Calculated properties

crystal  space group  theory  remark  formation enthalpy [eV per atom]
ZnCdSn4O6  Pm  GAM  doubtful: it includes the strain energy of another functional's geometry  -1.04
Sr2CoAsO6  I4/m  LDA  not the ground state; doubtful: it includes the strain energy of another functional's geometry  -2.26
ScIn2Al2N5  R3m  LDA  doubtful: it includes the strain energy of another functional's geometry  -1.23
LuCu4Al8  I4/mmm  rVV10  -  -0.28
In3GeBi  P21/m  LDA  doubtful: it includes the strain energy of another functional's geometry  0.09
C28H24N2O4Se4  P-1  LDA  doubtful: it includes the strain energy of another functional's geometry  -0.14
Zr5SnSi2  I4/mcm  PET-OMat-S (machine-learned potential)  -  -0.76
In2Ga2As3Sb  Fmm2  PBEsol+D3  doubtful: it includes the strain energy of another functional's geometry  -0.19
ScTiPbN  P-3m1  TPSS  doubtful: it includes the strain energy of another functional's geometry  -1.10
Ti2FeCu9  P4/mmm  HSE  doubtful: it relaxed to a cell whose proportions differ from the given one's by over 8%  0.13
ordered In0.5Sc0.5N  P3m1  r²SCAN+rVV10  -  -1.07
Y3Se4  R-3m  LDA  doubtful: it includes the strain energy of another functional's geometry  -1.86
δ-Pd2Al3  -  AM05  -  -0.75
Cu2PtAl3  P4/mmm  SevenNet-l3i5 (machine-learned potential)  -  -0.49
MnFeCoNi5  Amm2  r²SCAN  -  -0.15
TiNbRu2Co2  Imm2  PET-OMat-S (machine-learned potential)  -  -0.17
LaRhPtSi2  P4/nmm  LDA  doubtful: it includes the strain energy of another functional's geometry  -1.15
Co2P2O7  C2/m  MS0  doubtful: it includes the strain energy of another functional's geometry  -2.06
Ti3NbCo2  P4/mmm  HSE  -  -0.04
Hg4S2SeTe  P-4m2  GGA-PBEsol  -  -0.19
Cs2La2Bi2S  I4/mmm  r²SCAN  -  -1.30
W2GaC  P6_3/mmc  RPA@r²SCAN  -  0.05
Cu2CdSiTe4  Ama2  HSE  -  -0.28
Ca2IrGaO6  C2/m  LDA  doubtful: it includes the strain energy of another functional's geometry  -2.45
Ti2Co2Al  Immm  r²SCAN  -  -0.37
PbSe3  P2_1/m  SevenNet-l3i5 (machine-learned potential)  doubtful: it includes the strain energy of another functional's geometry  -0.12
TaMo3S5Te3  P3m1  SevenNet-l3i5 (machine-learned potential)  doubtful: it includes the strain energy of another functional's geometry  -0.62
Ba4SbI5  Immm  r²SCAN  -  -2.03
HfCu2Zn  P4/mmm  r²SCAN  -  -0.09
C10H4N4S4  P2_1/c  r²SCAN+D3(BJ)  -  0.09
CrNiF6  R-3  GGA-PBEsol  -  -2.17
Cs3Ag2I  P4/mmm  SCAN  doubtful: it includes the strain energy of another functional's geometry  -0.57